When RbK₂GdCr₂O₈ in C2 is calculated with r2SCAN+U, the average net Bader charge per Rb atom is 0.88 e, the average net Bader charge per K atom is 0.86 e, the average net Bader charge per Gd atom is 2.19 e, the average net Bader charge per Cr atom is 2.09 e and the average net Bader charge per O atom is -1.12 e.

When PbCu₃TeO₇ in Pnma is calculated with r2SCAN+U, the average net Bader charge per Pb atom is 1.45 e, the average net Bader charge per Cu atom is 1.22 e, the average net Bader charge per Te atom is 3.38 e and the average net Bader charge per O atom is -1.21 e.

We ran DFT (r2SCAN) on MoFe₄Ni in F4̄3m and found that its average net Bader charge per Mo atom is 0.55 e, its average net Bader charge per Fe atom is -0.09 e and its average net Bader charge per Ni atom is -0.20 e.

We ran DFT (r2SCAN) on Ba₂Pt₆AlSi in R3̄m and found that its average net Bader charge per Ba atom is 1.38 e, its average net Bader charge per Pt atom is -1.02 e, its average net Bader charge per Al atom is 2.04 e and its average net Bader charge per Si atom is 1.33 e.